[HSE06 ΔSCF on r2SCAN+rVV10 geometries] bare Si(100) p(2×2) surface with tilted dimers, surface Si atom (bonded to 3 Si, and to Al of the adsorbate; 0.1 Å below the adsorbate-free surface's top heavy atom; one of 2 alike) beside reacted AlMe3 (split into C2H6Al (on Si) and CH3 (on Si)), coverage 0.85 per nm² (remark: its lab check passed, but had no case like this; other products may be lower): Si 2p3/2 core-electron binding energy (CEBE) from the adsorbate-free substrate's vacuum level on a scale anchored to one measured line = 103.69 eV, Si 2p3/2 chemical shift referenced to the substrate's own Si 2p3/2 line = -0.60 eV
[r2SCAN ΔSCF on r2SCAN+rVV10 geometries] (101) face of alpha-cristobalite SiO2 carrying 4.9 hydroxyls per square nanometre as single silanols, Si atom (in a molecule with no bond to the surface; bonded to O and 3 C) of intact adsorbed SiMe3(OEt), coverage 0.61 per nm² (remark: its lab check passed, but had no case like this): Si 2p3/2 core-electron binding energy (CEBE) from the adsorbate-free substrate's vacuum level on a scale anchored to one measured line = 106.41 eV, Si 2p3/2 chemical shift referenced to the substrate's own Si 2p3/2 line = -2.23 eV, Si 2p3/2 CLS in the initial-state approximation, relative to the substrate peak = -1.92 eV, final-state component of the Si 2p3/2 CLS (referenced to the substrate line) = -0.31 eV